Q: What does ωB97M-V//r2SCAN+rVV10 with a CCSD(T) cluster correction give for the reaction SiH2CH3* + H* → SiH2* + CH4(g) (elimination from an adsorbed fragment; the group's CH3 leaves with the other site's H) at neighbouring atoms of two dimers in one row (Si-SiH2CH3 and Si-H) on H/Si(001)-(2×1), H-covered everywhere but the reaction site (cell cross-section 2.36 nm² parallel to the surface) (remark: not checked against measurements; the path's product lies well above the lowest)?
A: The reverse barrier from the adsorbed products is 0.49 eV.

Task: estimate the ωB97M-V//r2SCAN+rVV10 result for the reaction O-Zr(NMe2)3* + NH3 → O-Zr(NH2)(NMe2)2* + HNMe2 (co-reactant's ligand exchange; following O-H* + Zr(NMe2)4 → O-Zr(NMe2)3* + HNMe2; the grafted Zr is bonded to one O and one OH of the surface) on alpha-cristobalite SiO<sub>2</sub> (101) surface, single silanol coverage 4.9 /nm² (cell cross-section 1.63 nm² parallel to the surface) (remark: r2SCAN+rVV10 missed its lab check on barriers; a barrierless path may exist; a lower path may exist; other bonds change too).
Answer: reverse barrier from the adsorbed products 2.44 eV